Task: estimate the PBEsol result for a (1 0 0) slab of tetragonal TiVAl2 in I4/mmm, tetragonal (thickness t = 9.6 Å).
Answer: D(E) averaged from about 0.2 eV below to about 0.2 eV above EF 0.769 states/eV per atom

Q: What does HSE06 give for a (1 0 0) slab of tetragonal CaNiSb2 in P4/nmm, tetragonal (thickness t = 6.5 Å)?
A: The D(E) averaged from about 0.2 eV below to about 0.2 eV above EF is 0.523 states/eV per atom.